Computed values

Q: What does MACE-MPA-0 (machine-learned potential) give for BiSb7 in R3m?
A: The shear modulus (VRH average) is 14.46 GPa, the isotropic Young's modulus in the Voigt–Reuss–Hill (VRH) scheme is 38.18 GPa, the single-crystal elastic constant C11 is 67.48 GPa, the single-crystal elastic constant C12 is 24.37 GPa, the single-crystal elastic constant C13 is 27.14 GPa and the single-crystal elastic constant C33 is 38.02 GPa.

Task: estimate the PBEsol result for W (wolfram).
Answer: density of states within about 0.2 eV of the Fermi energy 0.462 states/eV per atom, Fermi velocity averaged over the Fermi surface 8.222 10⁵ m/s and ΔE vs. FCC -495.6 meV atom⁻¹

Q: What does r2SCAN give for Sr2HfSnO6 in I4/m (remark: doubtful)?
A: The directionally averaged hole effective mass (harmonic mean) is 2.053 mₑ.

Q: What does PBE+U give for SrAgCrF6 in P-31c?
A: The volume is 16.2 Å3/atom.